Calculated properties

With r2SCAN+rVV10, we obtain for t-phase Hf0.5Zr0.5O2 (space group P42/nmc) with 3.12 cation% Al and 3.12 cation% P (unstressed, disorder represented by a single Hf15Zr15AlPO64 quasirandom cell) (remark: the tetragonal cell is distorted, and is tetragonal only on average) a mean Bader charge on Al atoms of 2.59 e, a mean Bader charge on Hf atoms of 2.73 e, a mean Bader charge on Zr atoms of 2.70 e, a mean Bader charge on P atoms of 3.87 e and a mean Bader charge on O atoms of -1.38 e. Calculations on ZB Al0.75Sc0.25N containing 4.17% calcium and 4.17% silicon (cation basis) (unstressed, disorder represented by a single Al32Sc12Si2Ca2N48 quasirandom cell) with r2SCAN+rVV10 yield a mean Bader charge on Al atoms of 2.48 e, a mean Bader charge on Sc atoms of 1.85 e, a mean Bader charge on Ca atoms of 1.40 e, a mean Bader charge on Si atoms of 3.12 e and a mean Bader charge on N atoms of -2.31 e. With r2SCAN+rVV10, we obtain for layered hexagonal Al0.75Sc0.25N (layers constrained to be planar) co-doped with 2.08% Be on the cation sublattice and 2.08% O on the anion sublattice (unstressed, disorder represented by a single Al35Sc12BeN47O quasirandom cell) a mean Bader charge on Al atoms of 2.52 e, a mean Bader charge on Sc atoms of 1.88 e, a mean Bader charge on Be atoms of 1.75 e, a mean Bader charge on N atoms of -2.36 e and a mean Bader charge on O atoms of -1.67 e. Calculations on layered hexagonal AlN alloyed with Be and Ti (25% and 25% of the cation sublattice, respectively), flat layers imposed (unstressed, disorder represented by a single Al24Be12Ti12N48 quasirandom cell) with r2SCAN+rVV10 yield a mean Bader charge on Al atoms of 2.52 e, a mean Bader charge on Be atoms of 1.74 e, a mean Bader charge on Ti atoms of 2.04 e and a mean Bader charge on N atoms of -2.21 e. With r2SCAN+rVV10, we obtain for Al0.75Sc0.25N in the layered hexagonal phase constrained flat, with anion-site O at 6.25% and compensating cation vacancies at 2.08% of cation sites (pinned to the wurtzite polymorph's (0001) surface mesh, biaxial in-plane strain of +1%, cation disorder from a single Al35Sc12N45O3 SQS) a mean Bader charge on Al atoms of 2.52 e, a mean Bader charge on Sc atoms of 1.87 e, a mean Bader charge on N atoms of -2.35 e and a mean Bader charge on O atoms of -1.61 e. With r2SCAN+rVV10, we obtain for zincblende AlN with 8.33% of the cations replaced by Ti and 8.33% of the anions by C (unstressed, disorder represented by a single Al44Ti4C4N44 quasirandom cell) a mean Bader charge on Al atoms of 2.48 e, a mean Bader charge on Ti atoms of 1.91 e, a mean Bader charge on N atoms of -2.44 e and a mean Bader charge on C atoms of -2.42 e. Calculations on NaCl-type Al0.75Sc0.25N with 8.33% Zn and 8.33% Hf substitution on the cation sublattice (unstressed, disorder represented by a single Al28Sc12Hf4Zn4N48 quasirandom cell) with r2SCAN+rVV10 yield a mean Bader charge on Al atoms of 2.52 e, a mean Bader charge on Sc atoms of 1.90 e, a mean Bader charge on Zn atoms of 1.14 e, a mean Bader charge on Hf atoms of 2.40 e and a mean Bader charge on N atoms of -2.24 e. Calculations on layered hexagonal (held flat) AlN with As on 8.33% of the anion sites (unstrained Al48N44As4 supercell) with r2SCAN+rVV10 yield a mean Bader charge on Al atoms of 2.51 e, a mean Bader charge on N atoms of -2.52 e and a mean Bader charge on As atoms of -2.33 e. Calculations on layered hexagonal AlN alloyed with Ga and Lu (4.17% and 4.17% of the cation sublattice, respectively), flat layers imposed (unstressed, disorder represented by a single Al44Ga2Lu2N48 quasirandom cell) with r2SCAN+rVV10 yield a mean Bader charge on Al atoms of 2.52 e, a mean Bader charge on Ga atoms of 1.72 e, a mean Bader charge on Lu atoms of 1.92 e and a mean Bader charge on N atoms of -2.47 e. Calculations on ZB AlN containing 8.33% gallium and 8.33% yttrium (cation basis) (unstressed, disorder represented by a single Al40Ga4Y4N48 quasirandom cell) with r2SCAN+rVV10 yield a mean Bader charge on Al atoms of 2.49 e, a mean Bader charge on Y atoms of 1.95 e, a mean Bader charge on Ga atoms of 1.60 e and a mean Bader charge on N atoms of -2.37 e. With r2SCAN+rVV10, we obtain for layered hexagonal AlN alloyed with Li and Si (12.5% and 25% of the cation sublattice, respectively), flat layers imposed (unstressed, disorder represented by a single Al30Si12Li6N48 quasirandom cell) a mean Bader charge on Al atoms of 2.53 e, a mean Bader charge on Li atoms of 0.87 e, a mean Bader charge on Si atoms of 3.16 e and a mean Bader charge on N atoms of -2.48 e.